{"formula": "interstitial O near the interface of amorphous La2O3 on amorphous SiO2", "case": "3.2 Å into the amorphous La2O3 from interface 1, bonded to 4 La + 1 O at charge +2, bonded to 4 La at charge -2", "xc": "HISS", "remark": "one site in one model; a metastable level in HSE06; includes a wider rearrangement of the stack; the defect moves or rebonds away from this site; not converged with the cell's size; its depth differs with its charge; the same calculation in HSE06 missed its lab check", "(0/-1) charge transition level above the a-La2O3 VBM [eV]": 2.50, "(-1/-2) charge transition level above the a-La2O3 VBM [eV]": 1.32}
{"formula": "unpassivated GaSb(110) surface", "case": "etch step *SbH2 + *SbH → *Sb + SbH3(g) (SbH3 forming from SbH2 and a neighbouring SbH; once the site has reacted with 3 HCl), 1.58 nm² slab model", "xc": "r²SCAN+rVV10", "remark": "other bonds change too; the initial surface may have a lower form", "zero-point vibrational energy correction to the reaction energy, products at infinite separation [eV]": -0.04}
{"formula": "substitutional Sb on the Ta site in amorphous Ni50Ta50", "case": "unweighted average over sites", "xc": "RPBE on r²SCAN geometries", "remark": "not checked against measurements; a learned potential made the glass; only 2 sites gave a value; sites were chosen for an easy hop of the host's atom", "binding energy with an adjacent tantalum vacancy, positive when binding is favorable [eV]": 0.62, "activation barrier for a jump into an adjacent vacant Ta site [eV]": 0.37}
{"formula": "TaC", "sg": "Fm-3m, No. 225", "case": "I_i migration, at the energy minimum I displaces one C atom and sits on its lattice site", "xc": "RPBE on rescaled r²SCAN geometries", "remark": "not checked against measurements; the small cell strains the interstitial, raising its energy; the small cell strains the saddle, raising its energy; a lower path may have been missed", "migration energy for three-dimensional diffusion excluding zero-point energy [eV]": 5.03, "ZPE-corrected 3D migration barrier (ZPE from r2SCAN) [eV]": 5.02}
{"formula": "an O vacancy with added H and F near the interface of amorphous HfO2 on amorphous SiO2", "case": "0.3 Å into the amorphous HfO2 from interface 1", "xc": "TASK", "remark": "one site in one model; the glass itself may hold the carrier; the same calculation in HSE06 missed its lab check", "(0/-2) charge transition level above the a-HfO2 VBM [eV]": 4.45}
{"formula": "near-interface oxygen vacancy in a-Al2O3/a-SiO2", "case": "depth in a-Al2O3 = 1.2 Å, relative to interface 2", "xc": "TASK", "remark": "one site in one model; the same calculation in HSE06 missed its lab check", "(0/-1) charge transition level above the a-Al2O3 VBM [eV]": 4.75, "(-1/-2) charge transition level above the a-Al2O3 VBM [eV]": 4.97}
{"formula": "the aqueous equilibrium [LaF4(H2O)3]⁻ ⇌ [LaF4(OH)(H2O)2]²⁻ + H⁺", "xc": "PBE0-D3(BJ)/SMD//B3LYP-D4 with 12 explicit outer waters", "remark": "the same calculation in ωB97M-V/SMD missed its lab check; the method's mean absolute error on like measurements is 2.2 log units", "pK_a at 25 °C": 14.4}
{"formula": "bare (1-102) surface of α-Al2O3", "case": "ordered monolayer of the amine C10H6F17N (R-NH2 → RNH2*, R = 1H,1H,2H,2H-perfluorodecyl), grafting density 2.74 molecules/nm², 2 per simulation cell", "xc": "optB88-vdW on rev-vdW-DF2 geometries", "remark": "this kind of calculation missed its lab check; such changes were mostly too negative", "change in work function after coating, taken as the vacuum-level step with band bending neglected [eV]": -1.42}
{"formula": "(100)-oriented silicon with 10.2 × 10¹⁴ chlorine atoms/cm² added to its bare p(2×2) asymmetric-dimer surface", "case": "one impact of a neutral 35 eV Ar atom, 0° incidence, aimed 0.1 Å from the midpoint of the widest opening between the uppermost atoms, line of flight 0.29 Å from a Cl atom lying 1.1 Å beneath the top and 0.60 Å from a Si atom lying 3.0 Å beneath the top, T_slab = 0 K, at the force maximum on the projectile", "xc": "PBEsol on r²SCAN geometries", "remark": "not checked against measurements; one trajectory, not a mean", "potential energy U, with U = 0 for the slab at rest and the projectile infinitely far away [eV]": 17.20}
{"formula": "Mg-Ti co-doped h-BN-like AlN (8.33% Mg, 8.33% Ti of cation sites), constrained to be planar", "case": "on a wurtzite-phase (0001) template at -1% epitaxial strain, single quasirandom Al40Mg4Ti4N48 supercell", "xc": "r²SCAN+rVV10", "remark": "not checked against measurements", "lattice parameter a [angstrom]": 3.116, "cell length c [angstrom]": 4.456}
{"formula": "reaction NiCp(NO)(g) + 5/2 SiH2I2(g) → NiSi(s) + cyclo[CH(SiI3)CHCHCHCH](g) + 1/2 SiI2(g) + 1/2 I2(g) + NH3(g) + H2O(g)", "xc": "ωB97M(2) with measured sublimation enthalpies and rev-vdW-DF2's formation energy of the solid", "remark": "the same calculation in ωB97M-V missed its lab check", "298 K reaction enthalpy [eV]": -2.69}
{"formula": "rhombohedral perovskite LaAlO3", "case": "interstitial lithium, ground-state configuration along the migration path", "xc": "r2SCAN", "remark": "rough, as the host's stress is far from linear; depends on the cell's size; not checked against measurements", "charge-state +1 relaxation volume, Fermi level pinned to the valence band edge [Å³]": 7.2, "relaxation volume ΔV_rel of the +1 charge state, Fermi energy at the conduction band edge [Å³]": 6.2}
{"formula": "polar orthorhombic (Pca21) HfO2 with Sc on 6.25% of the cation sites and compensating vacancies on 1.56% of the O sites", "case": "(001) film at -1% biaxial strain, one quasi-random Hf30Sc2O63 cell, uniform polarization reversal with the polar and spacer layers swapping roles", "xc": "r²SCAN+rVV10", "remark": "this method missed its lab check; real films switch at far lower fields", "homogeneous-switching coercive field from the path's steepest slope, forward [MV/cm]": 15.9, "intrinsic coercive field from the maximum slope of the switching path, backward [MV/cm]": 14.8}
{"formula": "In_Al near the a-Al2O3/a-InGa3Zn2O8 interface", "case": "within a-InGa3Zn2O8, 0.0 Å beyond interface 2, first shell of 4 O", "xc": "HSE06", "remark": "one site in one model; this method missed its lab check", "isotropic 17O hyperfine parameter at the most spin-polarized atom in charge state +1 [MHz]": -59.1}
{"formula": "the gas-phase reaction Hf(MeCp)2(CH3)2 + HOSiH2OSiH2OH → Hf(OSiH2OSiH2OH)(MeCp)2(CH3) + CH4", "case": "path: direct proton transfer from the second OH; second reactant: a molecular model of a pair of neighbouring silanols; surface modeled: silica", "xc": "ωB97M-V//ωB97X-D3(BJ)", "remark": "not checked against measurements", "298 K enthalpy of the transition structure for elementary step 2 of 2 on the singlet PES relative to infinitely separated reactants [kJ mol⁻¹]": -128.5}
{"formula": "Pd_3 on clean Ge(100)-p(2×2) with buckled dimers", "case": "most stable isomer identified, with any surface reaction", "xc": "PBEsol", "remark": "the same calculation in r2SCAN+rVV10 missed its lab check; an atom lies within the surface; the lowest form lies wholly beneath the top layer; it reacts with the surface, and a lower structure may well be missing", "per-atom dissociation energy of the supported cluster into isolated adatoms [eV]": -0.10, "energy per atom above the bulk-metal reference [eV]": -0.21, "average energy per atom needed to remove all atoms of the cluster from the surface to vacuum as free atoms [eV]": 4.66}
{"formula": "transition state in the aqueous cleavage of the Si-Si bond of SiH(SiH3)2-SiH3 (a cluster model of silicon) by water", "case": "1 further explicit water, in pure water, direct path with no adduct; at this point: Si-O forms, Si-Si breaks and H transfer", "xc": "ωB97M-V/SMD//B3LYP-D4", "remark": "a structure keeps a stray imaginary mode", "Si(central)–Si(leaving) Wiberg index": 0.27, "charge of the central Si in Knizia's intrinsic atomic orbital scheme [e]": 0.52, "partial charge on the leaving silicon from intrinsic atomic orbital analysis [e]": -0.18, "Wiberg bond order (WBO) of the forming silicon–oxygen bond": 0.54}
{"formula": "amorphous Ga2O3", "case": "O atom (bonded to 3 Ga; 2.86 Å from the defect) at an O vacancy (charge 0; the missing O was bonded to 3 Ga; nearest metals Ga at 1.6 Å, Ga at 1.6 Å, Ga at 2.7 Å, Ga at 3.1 Å and Ga at 3.6 Å)", "xc": "r2SCAN", "remark": "not checked against measurements; a learned potential made the glass; with the core hole its sign may differ", "initial-state contribution to the O 1s binding energy shift from the average over O atoms in the defect-free film [eV]": 0.51, "initial-state chemical shift of the O 1s XPS binding energy from the same atom's defect-free value [eV]": 0.12}
{"formula": "bare (0001) β-Si3N4", "case": "O atom (bonded to C and Ti, and to Si of the surface; one of 2 alike) of intact adsorbed Ti(OiPr)4, coverage = 0.67/nm2", "xc": "HSE06 ΔSCF on r²SCAN+rVV10 geometries", "remark": "not checked against measurements; the surface is metastable, as it has a lower form", "ΔEB(O 1s) relative to O bonded to C and Ti in the free TTIP molecule [eV]": 2.05}
{"formula": "freestanding (110)-oriented tetragonal Hf0.5Zr0.5O2 (P42/nmc) thin film with a thickness of 6 cation layers", "case": "1 O replaced (2 Cl for each) per 26 Å² surface cell per side, layer-by-layer Hf/Zr ordering, indices of the 3.6 × 3.6 × 5.2 Å bulk cell", "xc": "one-shot HSE06 on r²SCAN+rVV10 orbitals and geometries", "remark": "not checked against measurements; the film left that phase as it relaxed, and what it became depends on the search; the k-mesh can miss a band edge", "depth of the valence band maximum below the higher of the two surface vacuum levels [eV]": 8.99, "ionization potential (IP) at the face with the lower vacuum level [eV]": 8.88, "EA (higher-vacuum-level surface) [eV]": 4.56, "electron affinity (EA) on the lower-vacuum-level side [eV]": 4.45}
{"formula": "second activated complex formed as HF acts with H3O⁺ to break the Si–N bond of Si(OH)3-N(CH3)SiH3 (a cluster mimicking SiCN) in aqueous solution", "case": "3 further explicit waters, etchant at 1 mol/L, its parts already together, associative path; at this point: Si-N breaks", "xc": "ωB97M-V/SMD//B3LYP-D4", "Wiberg bond order (WBO) of the silicon–nitrogen bond to the leaving group": 0.10, "charge of the central Si in Knizia's intrinsic atomic orbital scheme [e]": 1.98, "partial charge on the leaving nitrogen from intrinsic atomic orbital analysis [e]": -0.83}
{"formula": "perovskite LaLuO3", "case": "(111) film at 0% biaxial strain, space group Pnma, pseudocubic axes a ≤ b ≤ c", "xc": "LDA", "remark": "the same calculation in PBEsol on the r2SCAN+rVV10 structure missed its lab check", "ε∞ along a": 4.74, "electronic dielectric constant ε∞ along b": 4.74, "high-frequency relative permittivity parallel to the c axis": 4.53}
{"formula": "amorphous gallium-zinc oxide (5:1 Ga:Zn)", "case": "Ga atom (bonded to 5 O; to 4 O without the defect; 3.50 Å from the defect) at an O vacancy holding two H (charge 0; as two H on metals; the missing O was bonded to 3 Ga; nearest metals Ga at 1.7 Å, Ga at 1.9 Å, Ga at 2.1 Å, Zn at 2.9 Å and Ga at 3.0 Å)", "xc": "r2SCAN", "remark": "not checked against measurements; a learned potential made the glass; with the core hole its sign may differ", "initial-state contribution to the Ga 1s binding energy shift from the average over Ga atoms in the defect-free film [eV]": -0.04, "initial-state chemical shift of the Ga 1s XPS binding energy from the same atom's defect-free value [eV]": -0.04}
{"formula": "the reaction Ru(dmpd)2* + O* → Ru(dmpd)* + CH3C(CH2)CHC(CH3)CH2O* on Ru(0001)", "case": "dmpd: 2,4-dimethylpentadienyl", "xc": "r²SCAN+rVV10//rev-vdW-DF2", "remark": "the same calculation in rev-vdW-DF2 missed its lab check; the path may rise further; only an estimate, as no saddle converged", "activation barrier with respect to the separately adsorbed reactants [eV]": 0.20}
{"formula": "the gas-phase oxidative addition RuH2(PF3)3 + Si2H6 → RuH2(SiH3)2(PF3)3", "xc": "r²SCAN-D4//ωB97X-D3(BJ)", "remark": "the same calculation in ωB97M-V missed its lab check on activation energies", "298 K activation enthalpy for the singlet channel measured from the separated-reactant asymptote [kJ mol⁻¹]": -21.1}
{"formula": "amorphous indium-gallium oxide (1:1 In:Ga)", "case": "O atom (bonded to 3 In at 2.00 to 2.05 Å), pristine, quenched model 6", "xc": "r²SCAN with semicore states", "remark": "such values missed their lab check; a learned potential made the glass", "oxygen-17 quadrupolar coupling C_Q [MHz]": 5.96}
{"formula": "CdS", "sg": "F-43m, No. 216", "case": "under (111)[11-2] shear, all other stress components relaxed", "xc": "r2SCAN", "d_min(Cd–S) at peak stress (neighbor pairs of the unstrained lattice) [angstrom]": 2.55, "longest Cd-S distance at maximum stress among pairs that are neighbours in the undeformed lattice [angstrom]": 2.60}
{"formula": "clean (001)-oriented monoclinic HfO2 surface", "case": "surface Hf atom (bonded to 4 O and 2 H; 0.8 Å below the adsorbate-free surface's top heavy atom) beside reacted Si2H6 (split into H5Si2 (on Hf and O) and H (on Hf)), coverage = 0.95/nm2", "xc": "HSE06 ΔSCF on r²SCAN+rVV10 geometries", "remark": "its lab check passed, but had no case like this; the surface is metastable, as it has a lower form; its calibration, in a metal, may not carry over; other products may be lower; less sure for a transition metal in a compound", "Hf 4f7/2 core-level binding energy (CLBE, from the surface's pre-adsorption vacuum level, aligned to one measured peak) [eV]": 21.93}
{"formula": "NbSi2", "sg": "P6222", "case": "dissolved Zn, rich limits set by the pure elements or spontaneous vacancies, ignoring other compounds", "xc": "RPBE on r²SCAN geometries", "remark": "the same calculation in r2SCAN missed its lab check", "equilibrium activation energy Q for diffusion via Si vacancies in the Nb-rich limit, measured from its lowest-energy site [eV]": 2.26, "Q (V_Si mechanism, equilibrium, Si-rich, from the most stable site) [eV]": 3.05}
{"formula": "SiO2 on (001)-oriented Si0.75Ge0.25 strained to match the silicon lattice", "case": "Ge atom (bonded to 3 Si at 2.34 to 2.38 Å and 1 Ge at 2.42 Å; 2.4 Å from the defect's centre; 4.8 Å into the Si0.75Ge0.25 from the interface) at a Si vacancy (charge -1; spin moment 1 μB; 3.4 Å into the Si0.75Ge0.25 from the interface) in a stack", "xc": "PBEsol ΔSCF on HSE06 geometries", "remark": "atoms' shifts narrowly missed their lab check; one small model of the interface; the alloy is an ordered stand-in; atoms move off their sites; a bond of the stack has broken; the defect has rebonded away from its first site", "initial-state Ge 2p binding energy shift relative to the same atom in the defect-free structure [eV]": -0.35, "final-state relaxation contribution to the Ge 2p BE shift vs. the same atom with no defect [eV]": -0.03}
{"formula": "zinc-blende ZnS", "sg": "F-43m", "case": "Al on Zn's site next to Al on Zn's site, charge 0, atom: S with 2 Zn at 2.32 Å and 2 Al at 2.38 to 2.39 Å, 2.4 Å from the defect", "xc": "PBEsol ΔSCF on r²SCAN geometries", "remark": "such values missed their lab check, which had only other elements", "ΔBE(S 2p) vs. defect-free bulk [eV]": -0.28}
{"formula": "rutile GeO2", "sg": "P42/mnm", "case": "Hg on Ge's site, charge 0, spin 1, about D2h symmetry, nucleus: O with 2 Ge at 1.84 to 1.87 Å and 1 Hg at 2.08 Å, 2.08 Å from the atom with the most spin, mean of 4 alike", "xc": "DD-PBE0 on HSE06 geometries", "¹⁷O A_iso [MHz]": -31.9, "uniaxial hyperfine constant b of the oxygen-17 nucleus (A∥ = a + 2b) [MHz]": -20.3, "CQ(¹⁷O) [MHz]": 9.44, "atomic spin population (Voronoi partitioning) [electrons]": 0.229}